compound	space group	case	theory	remark	result
ThB12	Fm-3m	at 5 GPa	r2SCAN	-	DOS within ~0.4 eV of EF 0.121 states/eV per atom
Ti2VMoSi8	C222	+2.25% shear strain between [100] and [001]	PBE	-	DOS within ~0.4 eV of EF 0.381 states/eV per atom; energy difference ΔE with respect to the unstrained lattice 2.722 meV per atom; shear stress 2.818 GPa
Mn₃SnO	P4̄m2	-	optB88-vdW	-	DOS within ~0.4 eV of EF 0.822 states/eV per atom; maximum local spin moment 3.782 μB
SnSi₅C₄Ge₂	P3m1	+1.5% equibiaxial strain in (101̄0)	GFN1-xTB (tight binding)	-	DOS within ~0.4 eV of EF 0.109 states/eV per atom; energy difference ΔE with respect to the unstrained lattice 5.543 meV per atom; mean in-plane normal stress in the tension-positive convention 3.684 GPa
W₃NbGeSi₇	I4mm	-	LDA	-	DOS within ~0.4 eV of EF 0.243 states/eV per atom
luberoite (Pt₅Se₄)	-	-1.5% equibiaxial strain in (001)	PBEsol	-	DOS within ~0.4 eV of EF 0.316 states/eV per atom; energy difference ΔE with respect to the unstrained lattice 6.498 meV per atom; mean in-plane normal stress in the tension-positive convention -3.808 GPa
Pd3Co5Si8	Cm	-	optB88-vdW	-	DOS within ~0.4 eV of EF 0.345 states/eV per atom
TiTaWVC₂	Pm	-	r2SCAN	-	DOS within ~0.4 eV of EF 0.396 states/eV per atom
TiMo₂WS₈	P3m1	-	r2SCAN+rVV10	-	DOS within ~0.4 eV of EF 0.117 states/eV per atom
Ta₆WC₇	C2/m	-	LDA	-	DOS within ~0.4 eV of EF 0.333 states/eV per atom
MoSi₃C₄	Cm	uniaxial strain ∥ [001]: -2%	PBE	doubtful: the average over energy may be far from the value at the Fermi level itself, and can even change the other way	DOS within ~0.4 eV of EF 0.231 states/eV per atom
Hf₂ZrV₂O₁₀	R3m	-	PBEsol	-	DOS within ~0.4 eV of EF 0.302 states/eV per atom; spin polarization near the Fermi level 99.95 %; maximum local spin moment 1.072 μB